Computed values

compound	space group	case	method	result
trigonal Ag18 Cu1 N6 O18 Se5	P3	-	DFT (r2SCAN)	G 12 GPa; Young's modulus (Y) 34 GPa
tetragonal ordered CdTe0.5Se0.5	P-4m2	substitutional Cu on the Cd site	r2SCAN+rVV10, against HSE06's band edges	acceptor transition level relative to the valence band maximum 0.74 eV; trap depth of the deepest defect level, relative to the nearest band edge 0.62 eV; defect luminescence band maximum 0.47 eV; classical capture barrier 0.38 eV